First-principles data

Formula; Symmetry; System; Functional; Remark; Formation energy [eV]
Hf1 Se3 Ta1 Te1; P3m1, no. 156; neutral Se vacancy defect (VSe) (site 1 of 3), 24-atom supercell, elemental reference states; r2SCAN; doubtful: it includes the strain energy of another functional's geometry; 3.9
Ba1 Ca3 Pd1; Pm-3m, no. 221; neutral Pd vacancy defect (VPd), 40-atom supercell, elemental reference states; HSE06; doubtful: it includes the strain energy of another functional's geometry; 1.6
F5 La1 Zn1; C2/c, no. 15; neutral O interstitial (O_i), 28-atom supercell, elemental reference states; rev-vdW-DF2; doubtful: it includes the strain energy of another functional's geometry; 2.1
Mo2 Nb1 V1; Fm-3m, no. 225; neutral Nb vacancy defect (Va_Nb), 32-atom supercell, elemental reference states; MACE-MPA-0 (machine-learned potential); -; 3.8
Al1 Cu3 Ti2; P63/mmc, no. 194; neutral Ti vacancy defect (VTi), 36-atom supercell, elemental reference states; r2SCAN; -; 2.7
Hf1 In2 Se3; P21/m, no. 11; neutral Hf self-interstitial (Hf_i), 48-atom supercell, elemental reference states; r2SCAN+rVV10; doubtful: it includes the strain energy of another functional's geometry; 1.2
ordered HfS0.6SeTe0.4; P3m1, no. 156; neutral Se self-interstitial (Se_i), 45-atom supercell, elemental reference states; HSE06+D3(BJ); doubtful: it includes the strain energy of another functional's geometry; 1.4
Cr1 Pt2; Fmmm, no. 69; neutral Pt vacancy defect (VPt), 36-atom simulation cell, Cr-rich chemical potentials; PBEsol; doubtful: it relaxed to a cell whose proportions differ from the given one's by over 8%; 2.0
B4 Ir4 La1; P42/n, no. 86; neutral B vacancy defect (VB), 36-atom supercell, elemental reference states; PBEsol; doubtful: the cell isn't fully relaxed; 1.4
Ca2 Ir4 P3 Zn1; P-4m2, no. 115; neutral Ir vacancy defect (VIr) (site 2 of 3), 30-atom supercell, elemental reference states; PBEsol; -; 1.5
Ga6N2PAs3; P1; neutral O interstitial, 24-atom cell, from the pure elements; PBEsol; -; -1.7
Au₂AgAlTe₄; I4̄2m; neutral gold antisite on the tellurium site, 32-atom cell, from the pure elements; HSE06; doubtful: it includes the strain energy of another functional's geometry; 1.3